Simulation summary

We ran hybrid DFT (HSE06) on Sc on Zr's site next to Sc on Zr's site in monoclinic ZrO2 (space group P21/c) (in its lowest form at each charge) (remark: the pair may not be bound; its two charges lie on unlike sites or axes; not checked against measurements) and found that its transition level above the valence band top at a hydrostatic volume change of -1.5% (0/-2) is 1.317 eV, its transition level above the valence band top at a hydrostatic volume change of +1.5% (0/-2) is 1.292 eV, its transition level above the valence band top at -2% biaxial strain in the (001) plane (0/-2) is 1.415 eV, its transition level above the valence band top at +2% biaxial strain in the (001) plane (0/-2) is 1.254 eV, its transition level above the valence band top at -1% strain under uniaxial stress along [100] (0/-2) is 1.329 eV and its transition level above the valence band top at +1% strain under uniaxial stress along [100] (0/-2) is 1.272 eV.
When Ti on Al's site in zinc-blende AlAs (space group F-43m) (in its lowest form at each charge) is calculated with hybrid DFT (HSE06) (remark: not checked against measurements), the transition level above the valence band top at a hydrostatic volume change of -1.5% (+1/0) is 0.665 eV, the transition level above the valence band top at a hydrostatic volume change of +1.5% (+1/0) is 0.628 eV, the transition level above the valence band top at -2% biaxial strain in the (001) plane in the most favourable orientation (+1/0) is 0.564 eV, the transition level above the valence band top at +2% biaxial strain in the (001) plane in the most favourable orientation (+1/0) is 0.470 eV, the transition level above the valence band top at -1% strain under uniaxial stress along [110] in the most favourable orientation (+1/0) is 0.583 eV and the transition level above the valence band top at +1% strain under uniaxial stress along [110] in the most favourable orientation (+1/0) is 0.605 eV.
When the magnesium–tin complex (MgHf–SnHf) in monoclinic HfO2 (most stable configuration of each charge state) is calculated with hybrid DFT (HSE06) (remark: the pair may not be bound; its two charges lie on unlike sites or axes; not checked against measurements), the transition level above the valence band top at a hydrostatic volume change of -1.5% (-2/-4) is 4.965 eV, the transition level above the valence band top at a hydrostatic volume change of +1.5% (-2/-4) is 4.655 eV, the transition level above the valence band top at -2% biaxial strain in the (001) plane (-2/-4) is 5.150 eV, the transition level above the valence band top at +2% biaxial strain in the (001) plane (-2/-4) is 4.475 eV, the transition level above the valence band top at -1% strain under uniaxial stress along [100] (-2/-4) is 4.890 eV and the transition level above the valence band top at +1% strain under uniaxial stress along [100] (-2/-4) is 4.713 eV.
When the iron–zirconium complex (FeGa–ZrGa) in β-Ga2O3 (space group C2/m) (most stable configuration of each charge state) is calculated with hybrid DFT (HSE06) (remark: the supercell may bias an open shell's anisotropy; not checked against measurements), the transition level above the valence band top at a hydrostatic volume change of -1.5% (+1/0) is 3.218 eV, the transition level above the valence band top at a hydrostatic volume change of +1.5% (+1/0) is 3.122 eV, the transition level above the valence band top at -2% biaxial strain in the (001) plane (+1/0) is 3.201 eV, the transition level above the valence band top at +2% biaxial strain in the (001) plane (+1/0) is 3.008 eV, the transition level above the valence band top at -1% strain under uniaxial stress along [100] (+1/0) is 3.183 eV and the transition level above the valence band top at +1% strain under uniaxial stress along [100] (+1/0) is 3.156 eV.
When the nitrogen–titanium complex (NO–TiHf) in zircon-type HfSiO4 (most stable configuration of each charge state) is calculated with hybrid DFT (HSE06) (remark: the supercell may bias an open shell's anisotropy; not checked against measurements), the transition level above the valence band top at a hydrostatic volume change of -1.5% (0/-1) is 2.268 eV, the transition level above the valence band top at a hydrostatic volume change of +1.5% (0/-1) is 2.172 eV, the transition level above the valence band top at -2% biaxial strain in the (001) plane (0/-1) is 2.270 eV, the transition level above the valence band top at +2% biaxial strain in the (001) plane (0/-1) is 2.124 eV, the transition level above the valence band top at -1% strain under uniaxial stress along [100] in the most favourable orientation (0/-1) is 2.248 eV and the transition level above the valence band top at +1% strain under uniaxial stress along [100] in the most favourable orientation (0/-1) is 2.210 eV.
When the yttrium–vacancy complex (YCa–VF) in cubic CaF2 (most stable configuration of each charge state) is calculated with hybrid DFT (HSE06) (remark: the supercell may bias an open shell's anisotropy; not checked against measurements), the transition level above the valence band top at a hydrostatic volume change of -1.5% (+1/0) is 7.660 eV, the transition level above the valence band top at a hydrostatic volume change of +1.5% (+1/0) is 7.616 eV, the transition level above the valence band top at -2% biaxial strain in the (001) plane in the most favourable orientation (+1/0) is 7.619 eV, the transition level above the valence band top at +2% biaxial strain in the (001) plane in the most favourable orientation (+1/0) is 7.485 eV, the transition level above the valence band top at -1% strain under uniaxial stress along [110] in the most favourable orientation (+1/0) is 7.635 eV and the transition level above the valence band top at +1% strain under uniaxial stress along [110] in the most favourable orientation (+1/0) is 7.615 eV.
When the tellurium–vacancy complex (TeAs–VGa) in zinc blende GaAs (most stable configuration of each charge state) is calculated with hybrid DFT (HSE06), the transition level above the valence band top at a hydrostatic volume change of -1.5% (-1/-2) is 0.491 eV, the transition level above the valence band top at a hydrostatic volume change of +1.5% (-1/-2) is 0.515 eV, the transition level above the valence band top at +2% biaxial strain in the (001) plane in the most favourable orientation (-1/-2) is 0.404 eV, the transition level above the valence band top at -1% strain under uniaxial stress along [110] in the most favourable orientation (-1/-2) is 0.459 eV and the transition level above the valence band top at +1% strain under uniaxial stress along [110] in the most favourable orientation (-1/-2) is 0.491 eV.
We ran hybrid DFT (HSE06) on the beryllium–gallium complex (BeSi–GaSi) in 4H-SiC (space group P6_3mc) (most stable configuration of each charge state) (remark: the spin is unsure; the pair may not be bound; not checked against measurements) and found that its transition level above the valence band top at a hydrostatic volume change of -1.5% (-1/-2) is 1.014 eV, its transition level above the valence band top at a hydrostatic volume change of +1.5% (-1/-2) is 0.995 eV, its transition level above the valence band top at +2% biaxial strain in the (001) plane (-1/-2) is 0.843 eV, its transition level above the valence band top at -1% strain under uniaxial stress along [100] in the most favourable orientation (-1/-2) is 1.006 eV and its transition level above the valence band top at +1% strain under uniaxial stress along [100] in the most favourable orientation (-1/-2) is 0.975 eV.
When bismuth at the silicon position (BiSi) in sinoite (Si2N2O) (most stable configuration of each charge state) is calculated with hybrid DFT (HSE06) (remark: a doubtful state; the supercell may bias an open shell's anisotropy; not checked against measurements), the transition level above the valence band top at a hydrostatic volume change of -1.5% (0/-1) is 2.544 eV, the transition level above the valence band top at a hydrostatic volume change of +1.5% (0/-1) is 2.426 eV, the transition level above the valence band top at -2% biaxial strain in the (001) plane (0/-1) is 2.712 eV, the transition level above the valence band top at +2% biaxial strain in the (001) plane (0/-1) is 2.359 eV, the transition level above the valence band top at -1% strain under uniaxial stress along [100] (0/-1) is 2.536 eV and the transition level above the valence band top at +1% strain under uniaxial stress along [100] (0/-1) is 2.417 eV.
When La on Hf's site next to Ti on Hf's site in HfZrO4 (space group Pc) (an ordered alloy, in its lowest form at each charge) is calculated with hybrid DFT (HSE06) (remark: the pair may not be bound; the supercell may bias an open shell's anisotropy; its two charges lie on unlike sites or axes; not checked against measurements), the transition level above the valence band top at a hydrostatic volume change of -1.5% (-2/-3) is 5.345 eV, the transition level above the valence band top at a hydrostatic volume change of +1.5% (-2/-3) is 5.189 eV, the transition level above the valence band top at -2% biaxial strain in the (001) plane (-2/-3) is 5.236 eV, the transition level above the valence band top at -1% strain under uniaxial stress along [100] (-2/-3) is 5.242 eV and the transition level above the valence band top at +1% strain under uniaxial stress along [100] (-2/-3) is 5.294 eV.
When silver at the gallium position (AgGa) in CuAu-type In0.5Ga0.5As (ordered alloy, ground-state structure in each charge state) is calculated with hybrid DFT (HSE06) (remark: the spin is unsure; not checked against measurements), the transition level above the valence band top at a hydrostatic volume change of -1.5% (0/-1) is 0.145 eV, the transition level above the valence band top at a hydrostatic volume change of +1.5% (0/-1) is 0.134 eV, the transition level above the valence band top at -2% biaxial strain in the (001) plane (0/-1) is 0.089 eV, the transition level above the valence band top at +2% biaxial strain in the (001) plane (0/-1) is 0.232 eV and the transition level above the valence band top at +1% strain under uniaxial stress along [100] of the tetragonal cell (0/-1) is 0.137 eV.
We ran hybrid DFT (HSE06) on Si on Al's site next to Zr on Al's site in wurtzite AlN (space group P63mc) (in its lowest form at each charge) (remark: the pair may not be bound; not checked against measurements) and found that its transition level above the valence band top at a hydrostatic volume change of -1.5% (+2/+1) is 3.916 eV, its transition level above the valence band top at a hydrostatic volume change of +1.5% (+2/+1) is 3.891 eV, its transition level above the valence band top at -2% biaxial strain in the (001) plane (+2/+1) is 4.154 eV, its transition level above the valence band top at +2% biaxial strain in the (001) plane (+2/+1) is 3.677 eV, its transition level above the valence band top at -1% strain under uniaxial stress along [100] in the most favourable orientation (+2/+1) is 3.932 eV and its transition level above the valence band top at +1% strain under uniaxial stress along [100] in the most favourable orientation (+2/+1) is 3.845 eV.
When N on O's site next to Y on Ti's site in anatase TiO2 (space group I41/amd) (in its lowest form at each charge) is calculated with hybrid DFT (HSE06) (remark: the pair may not be bound; the supercell may bias an open shell's anisotropy; its two charges lie on unlike sites or axes; not checked against measurements), the transition level above the valence band top at a hydrostatic volume change of -1.5% (+1/-2) is 2.441 eV, the transition level above the valence band top at -2% biaxial strain in the (001) plane (+1/-2) is 2.555 eV and the transition level above the valence band top at -1% strain under uniaxial stress along [100] in the most favourable orientation (+1/-2) is 2.477 eV.
When Ga on Al's site next to Y on Al's site in alpha-Al2O3 (space group R-3c) (in its lowest form at each charge) is calculated with hybrid DFT (HSE06) (remark: the supercell may bias an open shell's anisotropy; its two charges lie on unlike sites or axes; not checked against measurements), the transition level above the valence band top at a hydrostatic volume change of -1.5% (+1/0) is 0.468 eV, the transition level above the valence band top at a hydrostatic volume change of +1.5% (+1/0) is 0.507 eV, the transition level above the valence band top at -2% biaxial strain in the (001) plane (+1/0) is 0.460 eV, the transition level above the valence band top at +2% biaxial strain in the (001) plane (+1/0) is 0.372 eV, the transition level above the valence band top at -1% strain under uniaxial stress along [100] in the most favourable orientation (+1/0) is 0.500 eV and the transition level above the valence band top at +1% strain under uniaxial stress along [100] in the most favourable orientation (+1/0) is 0.481 eV.
When rhodium at the germanium position (RhGe) in rutile GeO2 (space group P4_2/mnm) (most stable configuration of each charge state) is calculated with hybrid DFT (HSE06) (remark: the supercell may bias an open shell's anisotropy; not checked against measurements), the transition level above the valence band top at a hydrostatic volume change of -1.5% (0/-1) is 1.983 eV, the transition level above the valence band top at a hydrostatic volume change of +1.5% (0/-1) is 1.888 eV, the transition level above the valence band top at -2% biaxial strain in the (001) plane (0/-1) is 2.058 eV, the transition level above the valence band top at +2% biaxial strain in the (001) plane (0/-1) is 1.848 eV, the transition level above the valence band top at -1% strain under uniaxial stress along [100] (0/-1) is 1.955 eV and the transition level above the valence band top at +1% strain under uniaxial stress along [100] (0/-1) is 1.926 eV.